Simulation summary

Na2YBiTe4 (space group P2/m) / HSE06 hybrid DFT / average distance d_avg from Te to the 6 nearest atoms: 3.188 Å
GdCuO2 (space group P63/mmc) / PET-OMat-S (machine-learned potential) / mean atomic volume: 16.3 Å³/atom
rhombohedral Te2As2Se (space group R-3m, rhombohedral) / PBEsol+D3 / ΔHf: -0.08 eV/atom
orthorhombic Ta2O5 (space group Pmmn, orthorhombic), biaxial ε∥ = +4.5%, (001) plane / r2SCAN meta-GGA / average electronic part of the relative permittivity: 4.967 / n∞ (orientational average): 2.229 [measured: unstrained Ta2O5 (phase not stated): electronic permittivity = 4.84 (from refractive index squared), refractive index = 2.28 (at 400 nm)]